r2SCAN+rVV10 gives HI adsorbed on fluorinated monoclinic HfO2(-111), with 18.3 F per nm² (coverage 0.76 per nm², intact) (remark: the surface is metastable, as it has a lower form; a bond of the surface opens) a shortest bond from adsorbate I to surface Hf of 3.55 Å and a largest change in I-H bond length on adsorption of 0.007 Å.